| crystal | case | method | remark | isotropic ¹⁷⁷Hf hyperfine coupling a [MHz] | axial ¹⁷⁷Hf hyperfine coupling b (A∥ = a + 2b) [MHz] |
|---|---|---|---|---|---|
| monoclinic hafnium oxide | Ni(Hf) center, charge 0, spin 1, about C1 symmetry, nucleus: Hf with 7 O at 2.03 to 2.21 Å, 4.11 Å from the atom with the most spin | r2SCAN on HSE06 geometries | hardly checked against measurements for such a metal; the ground state is unsure; the isotropic part lacks core polarization | -8.00 | -0.21 |